First-principles data

PET-OMat-S (machine-learned potential) run on monoclinic HgCd2Se2Te (Cm, No. 8), chlorine incorporated on the selenium sublattice (next to 2 Cd and 2 Hg), 1 of 12 replaced finished: ΔE_sub = -0.72 eV
r2SCAN run on rhombohedral Ba-Mg-Cu compound BaMgCu2 (R-3m, No. 166) finished: unit cell dimension a = 4.539 angstrom, cell length c = 16.71 angstrom
r²SCAN+D4 run on MgAg2SiTe3S (Cm) (remark: doubtful: it includes the strain energy of another functional's geometry) finished: enthalpy of mixing ΔH_mix from the I-42m end members MgAg2SiTe4 and MgAg2SiS4 = 20.26 meV/atom
PBEsol run on rhombohedral indium gallium nitride In2GaN3 (R3, No. 146), neutral indium monovacancy (site 1 of 2), relative to the pure elements, supercell of 24 atoms finished: formation energy E_f = 6.04 eV